DFT results

V4MoIr5 [P4/mmm], (110) surface, 7.7 Å film
functional: r2SCAN
mean density of states in a window of roughly ±0.2 eV centred on EF: 1.115 states/eV per atom

CoCeSb2 [P4/nmm]
functional: r2SCAN
remark: doubtful
mean density of states in a window of roughly ±0.2 eV centred on EF: 0.861 states/eV per atom
spin polarization near EF: -48.78 %
largest local magnetic moment (spin contribution): 1.351 Bohr magnetons

LaPd4Sn6 [I-42m], (001) surface, 15.0 Å film
functional: HSE06
mean density of states in a window of roughly ±0.2 eV centred on EF: 0.357 states/eV per atom

In2SbSe [P4/mmm], (110) surface plane, 14.8 Å thick film
functional: BEEF-vdW
mean density of states in a window of roughly ±0.2 eV centred on EF: 0.293 states/eV per atom

Au2GeBi2 [P-1], (001) surface plane, 9.0 Å thick film
functional: HSE06
mean density of states in a window of roughly ±0.2 eV centred on EF: 0.386 states/eV per atom

AuSn2Bi [R3m], (11-20) surface, 6.4 Å film
functional: MVS
remark: doubtful
mean density of states in a window of roughly ±0.2 eV centred on EF: 0.452 states/eV per atom

MgSc2Se [R-3m], (11-20) surface, 3.6 Å film
functional: LDA
mean density of states in a window of roughly ±0.2 eV centred on EF: 1.497 states/eV per atom

Ir2Nb [I41/amd], (001) surface plane, 6.0 Å thick film
functional: LDA (VWN)
mean density of states in a window of roughly ±0.2 eV centred on EF: 1.088 states/eV per atom

Mg2NiGa3 [Cmcm], (010) surface, 8.5 Å film
functional: r2SCAN
remark: doubtful
mean density of states in a window of roughly ±0.2 eV centred on EF: 0.370 states/eV per atom

CrGe, (10-10) film, about 12 Å thick, with Pb for the outermost Ge
functional: PBEsol
mean density of states in a window of roughly ±0.2 eV centred on EF: 0.828 states/eV per atom
spin polarization near EF: 1.13 %
largest local magnetic moment (spin contribution): 0.604 Bohr magnetons

AuCo2Hf2 [P4/mbm]
functional: PBEsol
mean density of states in a window of roughly ±0.2 eV centred on EF: 0.928 states/eV per atom

Al2GdSi2 [P-3m1], (11-20) surface plane, 4.2 Å thick film
functional: EV93
mean density of states in a window of roughly ±0.2 eV centred on EF: 0.423 states/eV per atom
spin polarization near EF: -6.46 %
largest local magnetic moment (spin contribution): 6.783 Bohr magnetons

TiTe5 [Cmcm], sheet, 2 layers
functional: r2SCAN+D3(BJ)
mean density of states in a window of roughly ±0.2 eV centred on EF: 0.116 states/eV per atom

VIrGa [P-62m]
functional: HISS
mean density of states in a window of roughly ±0.2 eV centred on EF: 0.275 states/eV per atom

PdSrP [P213], (001) surface plane, 6.4 Å thick film
functional: BLYP
mean density of states in a window of roughly ±0.2 eV centred on EF: 0.462 states/eV per atom

YPdGa2 [Cmcm]
functional: PBEsol
mean density of states in a window of roughly ±0.2 eV centred on EF: 0.419 states/eV per atom

BiAgMg [P4/nmm], (001) surface plane, 13.7 Å thick film
functional: r2SCAN
mean density of states in a window of roughly ±0.2 eV centred on EF: 0.173 states/eV per atom

In2Te [C2/m], (001) surface, 6.2 Å film
functional: PBEsol
remark: doubtful
mean density of states in a window of roughly ±0.2 eV centred on EF: 0.380 states/eV per atom

Ti4Ru [R-3m], (10-10) surface, 6.4 Å film
functional: PBEsol
mean density of states in a window of roughly ±0.2 eV centred on EF: 1.438 states/eV per atom

Nb2GaC [R-3m]
functional: PBEsol
mean density of states in a window of roughly ±0.2 eV centred on EF: 0.437 states/eV per atom
mean Fermi velocity ⟨vF⟩: 4.884 10⁵ m/s

BiIrTh, film with its surfaces parallel to the (110) planes, ~7 Å thick, outermost Th replaced by La
functional: r2SCAN
mean density of states in a window of roughly ±0.2 eV centred on EF: 0.766 states/eV per atom

PdZn5 [Cmmm], (010) surface, 11.5 Å film
functional: HSE06
remark: doubtful
mean density of states in a window of roughly ±0.2 eV centred on EF: 0.217 states/eV per atom

SnNi2Zr [P63/mmc], (10-10) surface plane, 11.0 Å thick film
functional: HISS
mean density of states in a window of roughly ±0.2 eV centred on EF: 0.427 states/eV per atom

ZrTaSi [I4/mmm], (001) surface, 14.6 Å film
functional: HSE03
remark: doubtful
mean density of states in a window of roughly ±0.2 eV centred on EF: 0.469 states/eV per atom

Ga2PtLa [Cmcm]
functional: r2SCAN
mean density of states in a window of roughly ±0.2 eV centred on EF: 0.587 states/eV per atom

Rh5V [Cmmm], (010) surface plane, 22.5 Å thick film
functional: rev-vdW-DF2
mean density of states in a window of roughly ±0.2 eV centred on EF: 0.903 states/eV per atom

Al4NiPtRu2 [R-3m]
functional: r2SCAN
mean density of states in a window of roughly ±0.2 eV centred on EF: 0.367 states/eV per atom

Ni8PtCo2 [C2/m], (001) surface plane, 10.7 Å thick film
functional: PBEsol
mean density of states in a window of roughly ±0.2 eV centred on EF: 1.287 states/eV per atom
spin polarization near EF: -73.24 %
largest local magnetic moment (spin contribution): 1.994 Bohr magnetons

Ta2Nb2C3, (11-20) film, about 8 Å thick (on the ordered crystal's own axes), with W for the outermost Ta
functional: PBEsol
mean density of states in a window of roughly ±0.2 eV centred on EF: 0.530 states/eV per atom

bct Sn [I4/mmm], (101) surface, 10.3 Å film
functional: HSE06
remark: doubtful
mean density of states in a window of roughly ±0.2 eV centred on EF: 0.468 states/eV per atom

RhSr2BaO5 [Immm]
functional: optPBE-vdW
mean density of states in a window of roughly ±0.2 eV centred on EF: 0.519 states/eV per atom
largest local magnetic moment (spin contribution): 0.000 Bohr magnetons

CoPdNi [C2/m], (100) surface, 5.3 Å film
functional: LDA+SOC
mean density of states in a window of roughly ±0.2 eV centred on EF: 1.271 states/eV per atom
largest local magnetic moment (spin contribution): 1.790 Bohr magnetons
largest orbital moment magnitude on any atom: 0.086 Bohr magnetons